alpha-cristobalite SiO2 (101) surface carrying 4.9 × 10¹⁴ single silanols/cm², band of the C-H stretch of CH bonded to two C and O (one mode per cell) at the reacting site after the step O-SiMe3* + AlMe2(OiPr) → O-AlMe(OiPr)* + SiMe4 (earlier: SiMe3(NMe2) binds at O-H and loses NMe2 as HNMe2), A_cell = 1.6 nm² / DFT (PBEsol) (remark: not checked against measurements; the product may have lower forms; rough, from few k-points) / IR intensity per cell summed over both in-plane directions 13 km/mol